Simulation summary

HSE06 predicts that AgAl₃As₂S₂ in P-4m2 has a HSE06 hole complexity factor of 0.9, a hole mass m_h along the lowest-mass direction with the HSE06 hybrid functional of 0.70 m₀, a HSE06-calculated hole mass m_h along the highest-mass direction of 1.30 m₀, a minimum same-k energy spacing between the topmost valence band and the next near the valence band maximum in HSE06 of 0.09 eV, an assured HSE06 complexity factor for holes of 0.9 and an assured hole density-of-states effective mass (HSE06) of 0.78 m₀.

HSE06 gives MgZnBe₂Te₄ in C222₁ a HSE06 hole complexity factor of 0.9, a hole mass m_h along the lowest-mass direction with the HSE06 hybrid functional of 0.42 m₀, a HSE06-calculated hole mass m_h along the highest-mass direction of 1.05 m₀, a minimum same-k energy spacing between the topmost valence band and the next near the valence band maximum in HSE06 of 0.12 eV, an assured HSE06 complexity factor for holes of 0.9 and an assured hole density-of-states effective mass (HSE06) of 0.52 m₀.

HSE06 predicts that Mg₂CdZn₂S₅ in P2₁ has a HSE06 hole complexity factor of 1.3, a hole mass m_h along the lowest-mass direction with the HSE06 hybrid functional of 1.52 m₀, a HSE06-calculated hole mass m_h along the highest-mass direction of 1.68 m₀, a minimum same-k energy spacing between the topmost valence band and the next near the valence band maximum in HSE06 of 0.01 eV, an assured HSE06 complexity factor for holes of 1.3 and an assured hole density-of-states effective mass (HSE06) of 1.93 m₀.

HSE06 predicts that wurtzite BeTe has a HSE06 hole complexity factor of 1.0, a hole mass m_h along the lowest-mass direction with the HSE06 hybrid functional of 0.30 m₀, a HSE06-calculated hole mass m_h along the highest-mass direction of 0.77 m₀, a minimum same-k energy spacing between the topmost valence band and the next near the valence band maximum in HSE06 of 0.11 eV, an assured HSE06 complexity factor for holes of 1.0 and an assured hole density-of-states effective mass (HSE06) of 0.37 m₀.

HSE06 predicts that Mg₂Be₆Te₃Se₅ in P1 has a HSE06 hole complexity factor of 1.1, a hole mass m_h along the lowest-mass direction with the HSE06 hybrid functional of 0.36 m₀, a HSE06-calculated hole mass m_h along the highest-mass direction of 1.32 m₀, a minimum same-k energy spacing between the topmost valence band and the next near the valence band maximum in HSE06 of 0.04 eV, an assured HSE06 complexity factor for holes of 1.1 and an assured hole density-of-states effective mass (HSE06) of 0.66 m₀.

HSE06 predicts that ZnInGaP₄H₄ in Pc has a HSE06 hole complexity factor of 1.2, a hole mass m_h along the lowest-mass direction with the HSE06 hybrid functional of 0.39 m₀, a HSE06-calculated hole mass m_h along the highest-mass direction of 1.66 m₀, a minimum same-k energy spacing between the topmost valence band and the next near the valence band maximum in HSE06 of 0.06 eV, an assured HSE06 complexity factor for holes of 1.2 and an assured hole density-of-states effective mass (HSE06) of 0.84 m₀.

HSE06 predicts that ordered ZnTe₀.₅S₀.₅ in Cm has a HSE06 hole complexity factor of 2.1, a hole mass m_h along the lowest-mass direction with the HSE06 hybrid functional of 0.17 m₀, a HSE06-calculated hole mass m_h along the highest-mass direction of 4.09 m₀, a minimum same-k energy spacing between the topmost valence band and the next near the valence band maximum in HSE06 of 0.34 eV, an assured HSE06 complexity factor for holes of 2.1 and an assured hole density-of-states effective mass (HSE06) of 0.68 m₀.

HSE06 predicts that LaAlN₂ in P4/nmm has a HSE06 hole complexity factor of 18.6, a hole mass m_h along the lowest-mass direction with the HSE06 hybrid functional of 0.48 m₀, a minimum same-k energy spacing between the topmost valence band and the next near the valence band maximum in HSE06 of 0.00 eV, an assured HSE06 complexity factor for holes of 12.8 and an assured hole density-of-states effective mass (HSE06) of 3.84 m₀.

HSE06 gives Tl4In3AlS8 in P4/nbm a HSE06 hole complexity factor of 1.9, a hole mass m_h along the lowest-mass direction with the HSE06 hybrid functional of 0.40 m₀, a HSE06-calculated hole mass m_h along the highest-mass direction of 11.23 m₀, a minimum same-k energy spacing between the topmost valence band and the next near the valence band maximum in HSE06 of 0.10 eV, an assured HSE06 complexity factor for holes of 1.9 and an assured hole density-of-states effective mass (HSE06) of 0.89 m₀.

HSE06 predicts that Th2N2Te in I4/mmm has a HSE06 hole complexity factor of 1.2, a hole mass m_h along the lowest-mass direction with the HSE06 hybrid functional of 0.27 m₀, a HSE06-calculated hole mass m_h along the highest-mass direction of 1.18 m₀, a minimum same-k energy spacing between the topmost valence band and the next near the valence band maximum in HSE06 of 0.42 eV, an assured HSE06 complexity factor for holes of 1.2 and an assured hole density-of-states effective mass (HSE06) of 0.41 m₀.

HSE06 predicts that ordered Cd₀.₂Zn₀.₈Te in P3m1 has a HSE06 hole complexity factor of 1.1, a hole mass m_h along the lowest-mass direction with the HSE06 hybrid functional of 0.28 m₀, a minimum same-k energy spacing between the topmost valence band and the next near the valence band maximum in HSE06 of 0.14 eV, an assured HSE06 complexity factor for holes of 1.1 and an assured hole density-of-states effective mass (HSE06) of 0.44 m₀.

HSE06 predicts that CaMg₂AsP in Pnma has a HSE06 hole complexity factor of 3.3, a hole mass m_h along the lowest-mass direction with the HSE06 hybrid functional of 0.33 m₀, a HSE06-calculated hole mass m_h along the highest-mass direction of 4.66 m₀, a minimum same-k energy spacing between the topmost valence band and the next near the valence band maximum in HSE06 of 0.00 eV, an assured HSE06 complexity factor for holes of 3.3 and an assured hole density-of-states effective mass (HSE06) of 1.82 m₀.

HSE06 gives MgPH in Ama2 a HSE06 hole complexity factor of 1.6, a hole mass m_h along the lowest-mass direction with the HSE06 hybrid functional of 0.24 m₀, a HSE06-calculated hole mass m_h along the highest-mass direction of 1.32 m₀, a minimum same-k energy spacing between the topmost valence band and the next near the valence band maximum in HSE06 of 0.69 eV, an assured HSE06 complexity factor for holes of 1.6 and an assured hole density-of-states effective mass (HSE06) of 0.72 m₀.